| Compound | Space group | Case | Method | Remark | ¹⁴N isotropic hyperfine coupling constant [MHz] | ¹⁴N dipolar HFCC A_dip (A∥ = A_iso + 2A_dip) [MHz] | ¹⁴N quadrupole coupling constant e²qQ/h [MHz] | Voronoi spin population of the atom [electrons] |
|---|---|---|---|---|---|---|---|---|
| wurtzite AlN | P63mc | B on Al's site next to Zr on Al's site, charge -1, spin 1, about Cs symmetry, nucleus: N with 4 Al at 1.87 to 1.91 Å, 3.74 Å from the atom with the most spin, mean of 2 alike | PBEsol on HSE06 geometries | sensitive to the k-mesh | 11.2 | 0.66 | 0.31 | 0.044 |